1. Cu substituting for Co at the coincidence interface of B20 CoSi(001) with Ta-terminated WC-type TaN(0001), one solute atom per 1.54 nm², matched at 8:21 surface cells, rotated by 0°, TaN strained by -0.5% and -1.5%: RPBE (remark: the same calculation in r2SCAN missed its lab check; an idealized interface, with no sites tried inside the TaN; the interface was relaxed in a higher electronic state; the host has moments that may be an artifact; the conductor would break within itself first) ΔW_sep per solute atom (Rice-Wang), solute on the CoSi fracture surface, negative for embrittlement -0.45 eV
2. cubic Mo (Im3̄m), cleavage through a sheet of interstitial H in the (100) plane, 2.52 H per nm² or 1 per 4 primitive cells of the plane, neutral cell, cut between atomic planes 1.58 Å apart: PBEsol on rescaled r2SCAN geometries (remark: not checked against measurements; may be of another magnetic state) change in the work of rigid separation from the pure host value, per hydrogen atom -1.63 eV, maximum traction under rigid separation (estimated at the r2SCAN peak-traction opening) 39.8 GPa, relative change in cohesive strength vs. the pure crystal (estimated at the r2SCAN peak-stress separation) -5.8 %
3. isolated Pt adatom at the A step of stepped Hf(0001) (square microfacet): transition-state theory on PBEsol (remark: the same calculation in r2SCAN+rVV10 missed its lab check on barriers) hopping rate per path along the step edge, at its foot, at 25 °C 5.1 s⁻¹, hopping rate per path along the step edge, at its foot, at 100 °C 1100 s⁻¹, hopping rate per path along the step edge, at its foot, at 250 °C 520000 s⁻¹, hopping rate per path along the step edge, at its foot, at 400 °C 1.6e+07 s⁻¹
4. cubic diamond (C), Tiᵢ, neutral: PBEsol (partly with r2SCAN force constants) + T-matrix (remark: not checked against measurements; from a small supercell, whose images affect the defect strongly) frequency of the lowest phonon-scattering resonance, sharp or broad, determined from scattering phase shifts 9.9 THz
5. amorphous In-Ga-O with In:Ga = 1:5, O atom (of a hydroxyl; neighbours Ga at 1.97 Å (which has 5 O), Ga at 2.10 Å (5 O), Ga at 2.23 Å (5 O); H at 0.964 Å; 0.96 Å from the defect) at interstitial H (charge -1; as a hydroxyl; nearest metals Ga at 2.6 Å, Ga at 2.6 Å, Ga at 2.7 Å, Ga at 2.8 Å and Ga at 3.0 Å): HSE06 ΔSCF on r2SCAN geometries (remark: a learned potential made the glass; metals trap two of the electrons, and in HSE06 such forms are almost never as stable as charge +1; includes a lasting rearrangement of the glass; without the cell's charged background, about 0.2 eV higher per unit of positive charge) EB(O 1s) − ⟨EB(O 1s, defect-free film)⟩ 1.48 eV
6. polar Pca2₁ ZrO₂ with cation-site Gd and anion-site F fractions of 12.5% and 6.25% respectively, stress-free, one quasi-random Zr28Gd4O60F4 cell, uniform polarization reversal through the tetragonal structure: LDA (remark: the same calculation in r2SCAN+rVV10 missed its lab check; the tetragonal structure is distorted; real films switch at far lower fields) ideal coercive field from the steepest point of the switching energy profile, forward 15.7 MV/cm, intrinsic coercive field for backward switching, from the steepest slope of the energy path 14.8 MV/cm
7. interstitial Rh in amorphous GeO₂, charge +1, mean over cells: r²SCAN (remark: a learned potential made the glass) atoms-in-molecules charge of Rh in the pre-migration state 0.73 e, total magnetic moment in the initial state of migration 1 μ_B, dNN(Rh) in the initial state of migration 2.13 Å, E_strain(IS) of the amorphous host, migration 1.38 eV
8. H_int in a-InGaSnZnO, In:Ga:Sn:Zn = 2:1:1:2, charge +1, as a hydroxyl whose O is bonded to Zn at 2.07 Å, In at 2.27 Å, In at 2.27 Å, with the next O 2.02 Å from H: r²SCAN (remark: a learned potential made the glass; this method's wavenumbers just missed their lab check) ω(O-H), harmonic stretch 3435 cm-1
9. amorphous SiO₂ film with TiN(001) top and bottom electrodes and 1.7 × 10¹⁴ cm⁻² of extra oxygen, La on Si's site (2.9 Å into the amorphous SiO2 from the electrode's outer plane; nearest its centre are La at 0.0 Å, O at 2.2 Å and O at 2.3 Å) in a stack: PBEsol on r2SCAN geometries (remark: atoms' shifts narrowly missed their lab check; one small model of the interface; atoms move off their sites) defect-induced Si 2p BE shift in the initial-state approximation (one atom, 3.4 Å from the defect center) -0.44 eV, defect-induced Ti 2p BE shift in the initial-state approximation (one atom, 3.4 Å from the defect center) -0.33 eV, defect-induced Ti 2p BE shift in the initial-state approximation (one atom, 3.5 Å from the defect center) 0.26 eV, initial-state Si 2p core-level shift (CLS) in binding energy due to the defect for a single atom at 3.6 Å from its centre (lower in value of 2 inequivalent sites there) 0.26 eV, defect-induced Si 2p BE shift without final-state effects (one atom 3.6 Å from the defect center, higher signed value of the 2 site types there) 0.47 eV, defect-induced O 1s BE shift in the initial-state approximation (one atom, 3.6 Å from the defect center) 0.00 eV
10. amorphous In-Ga-Zn oxide (In:Ga:Zn = 1:4:1), O atom (bonded to 3 Ga; to 2 Ga without the defect; 3.47 Å from the defect) at an O vacancy (charge 0; the missing O was bonded to 3 Ga; nearest metals Ga at 1.4 Å, Ga at 1.7 Å, Ga at 2.0 Å, Ga at 3.3 Å and Ga at 3.7 Å): HSE06 on r2SCAN geometries (remark: such values missed their lab check; a learned potential made the glass; includes a lasting rearrangement of the glass) ¹⁷O quadrupole coupling constant (C_Q) 5.67 MHz
11. hydroxylated HfO₂(1̄11) of the monoclinic phase, with 2.3 terminal and 2.3 bridging OH groups per nm², reaction O-H* + ZnCl2 → O-ZnCl* + HCl (first ligand exchange), 1.31 nm² cell: HSE06-D3(BJ)//r2SCAN+rVV10 (remark: not checked against measurements) adsorption energy prior to reaction (negative values indicate binding) -2.67 eV, energy of reaction ΔEr (reactants and products both separated) 0.33 eV, energy of the separated products relative to the separated reactants for the best site identified -0.23 eV, relative energy of the adsorbed product state before desorption (separated reactants = 0) -0.35 eV, volatile by-product desorption energy 0.68 eV
12. 4H-SiC (P6₃mc), nearest-neighbor Fᵢ–Sc_Si pair, 4H polytype, charge -2, on the Si site with 4 C at 1.88 to 1.89 Å, atom: F with 3 Si at 1.90 to 2.06 Å, 1 Sc at 2.21 Å and 6 C at 2.25 to 2.42 Å, part of the defect: r2SCAN ΔSCF (remark: such values missed their lab check, which had only other elements) ΔEB(F 1s) relative to F_C (q = +1) -3.25 eV, F 1s initial-state CLS vs. F_C (q = +1) -3.21 eV, F 1s XPS shift due to final-state effects (referenced to fluorine substituting for carbon in the +1 charge state) -0.04 eV
13. amorphous GeS2, one Ne atom, at one cell's bottleneck, in a ring of 9 Ge and 9 S atoms, centred 2.63 Å from the nearest atom of the undisturbed glass, closest contact Ne to S 2.94 Å: PBE0-D3(BJ) on r2SCAN+rVV10 geometries (remark: not checked against measurements; a learned potential made the glass) gas permeation barrier, taken as the maximum insertion energy along the easiest path through the glass with respect to the free gas 0.13 eV, ETS − E_min for diffusion (TS: highest point of the easiest path through the glass, min: lowest-energy site) 0.19 eV
14. Ru(dmbd)(CO)₃* → Ru(CH₃C(CH₂)C(CH₂)CH₂)(CO)₃* + H* on Ru(101̄5) at 5.9 NH per nm² precoverage, 1.69 nm² cell, dmbd: 2,3-dimethylbutadiene: harmonic transition-state theory on r2SCAN+rVV10//rev-vdW-DF2 (remark: the same calculation in rev-vdW-DF2 missed its lab check on clean surfaces' barriers; the barrier may be far too high, as the path may not begin at the reactant's lowest pose; the layer rearranges into a higher form than its reference, and a lower one may exist; the search may have missed a lower arrangement of the layer; may be too fast, as any rise to the separated fragments isn't counted; further bonds break past the saddle) log10(sr) at 300 °C, with sr the reactive sticking coefficient without blocking by the layer 0.0
15. bare Rh(111) substrate, ordered monolayer of the thiol C12H10S (R-SH → RS* + ½ H2, R = biphenyl-4-yl), 3.22 molecules per nm², 1 per cell: r2SCAN+rVV10 on rev-vdW-DF2 geometries (remark: not checked against measurements) grafting energy per molecule from the vapour onto the ungrafted surface (favourable when negative) -2.88 eV, work function of the bare surface 5.25 eV
16. Si2N2O (Cmc21), Al on Si's site next to O on N's site, charge +1, spin 1/2, about C1 symmetry, nucleus: O with 2 Si at 1.61 to 1.64 Å, 2.72 Å from the atom with the most spin: HSE06 p-orbital spin population in the atom's PAW sphere 0.026 electrons
17. adsorbate-free Pd(111), surface Pd atom (bonded to 9 Pd, and to Hf of the adsorbate; level with the adsorbate-free surface's top heavy atom; one of 3 alike) beside intact adsorbed HfCl4, coverage 0.95 per nm²: r2SCAN ΔSCF on r2SCAN+rVV10 geometries (remark: its lab check passed, but had no case like this) binding energy of the Pd 3d5/2 photoemission line (zero at the Fermi level, calibrated using one measured line) 335.28 eV, Pd 3d5/2 binding energy shift relative to the substrate peak 0.19 eV, Pd 3d5/2 XPS shift due to initial-state effects, measured from the substrate's own peak -0.26 eV, core-hole screening contribution to the Pd 3d5/2 BE shift relative to the substrate signal 0.45 eV
18. IrF₆ on the Si-terminated IrSi(011) surface (axes b < a < c) with a precoverage of 10.2 H per nm², 1.57 nm² cell: optB88-vdW//rev-vdW-DF2 (remark: the same calculation in rev-vdW-DF2 missed its lab check on clean surfaces; it may split as it lands) adsorption energy difference from the bare surface (positive if weaker) 0.53 eV
19. reactant-side complex (gas-phase ligand exchange, Sn(CH₃)₃Cl + Al(CH₃)₃ → Sn(CH₃)₄ + Al(CH₃)₂Cl), singlet: ωB97X-D3(BJ) ΔS(298 K, 1 bar) relative to separated reactants -153.3 J/(mol K), Hirshfeld fragment charge (first reactant) 0.27 e
20. sapphire (Al₂O₃), nearest-neighbor Zr_Al–Zr_Al pair, charge +1, spin 1/2, about D3 symmetry, nucleus: O with 3 Al at 1.85 to 2.00 Å and 1 Zr at 2.02 Å, 2.02 Å from the atom with the most spin, mean of 6 alike: PBEsol on HSE06 geometries isotropic ¹⁷O HFCC -1.54 MHz, ¹⁷O dipolar hyperfine coupling T (A∥ = a_iso + 2T) -2.20 MHz, spin-up minus spin-down electron count in the atom's Voronoi cell 0.019 electrons
21. β-Si3N4(10-10) with 4.5 NH2 and 4.5 NH per nm², etch step (*N)3Si(NH2) + HF(g) + H2O(g) → (*N)3SiF + H2O(g) + NH3(g) (HF replacing NH2, with H2O as the proton's relay), 1.32 nm² cell: HSE06-D3(BJ)//r2SCAN+rVV10 with a CCSD(T) cluster correction (remark: r2SCAN+rVV10 missed its lab check on barriers; a better way to the gas may need less) ΔE_overall (maximum of later-state minus earlier-state energy, incl. desorption) 1.03 eV
22. amorphous Ga-Zn-O with Ga:Zn = 2:1, O atom (bonded to 3 Ga and 1 Zn; 3.23 Å from the defect) at an O vacancy (charge 0; the missing O was bonded to 2 Ga and 1 Zn; nearest metals Ga at 1.5 Å, Ga at 1.5 Å, Zn at 2.3 Å, Ga at 2.9 Å and Ga at 3.3 Å): r²SCAN (remark: not checked against measurements; a learned potential made the glass; with the core hole its sign may differ) O 1s binding energy shift in the initial-state approximation, relative to the O mean in the pristine film 0.50 eV, O 1s BE shift (initial state only, same atom, defective minus pristine) -0.03 eV
23. gas-phase protolysis Mo(N(CH3)2)4 + (CH3)2NNH2 → Mo(CH3N(CH3)NH)(N(CH3)2)3 + HN(CH3)2: ωB97X-D3(BJ) length of the new molybdenum–nitrogen bond in the first reaction product 2.00 Å, Mayer bond order of the new Mo-N bond in the first product 1.16, Hirshfeld charge of Mo in the first product 0.61 e, r_H–N (new bond in product 2) 1.01 Å, Mayer bond order between the newly bonded H and N atoms in the second product 0.98
24. zinc blende InP, As_In, charge +1, 1 unpaired electron, no free-carrier scattering: PBEsol (partly with r2SCAN force constants) + T-matrix and Boltzmann transport (remark: the same calculation in r2SCAN missed its lab check on dopants that give free carriers; the defect's scattering is probably a little low; leaves out scattering by the defect's spin or reorientation; from a small supercell, whose images affect the defect strongly) lattice contribution to the thermal conductivity at room temperature with 1 × 10¹⁷ defects per cm³ 50.9 W m-1 K-1, kL (300 K, defect conc. 1e18 cm⁻³) 48.8 W m-1 K-1, kL (300 K, defect conc. 1e19 cm⁻³) 37.6 W m-1 K-1, κL at room temperature with 1 × 10²⁰ defects/cm³ 19.1 W m-1 K-1, lattice thermal conductivity κL (300 K, 1e21 defects/cm³) 7.73 W m-1 K-1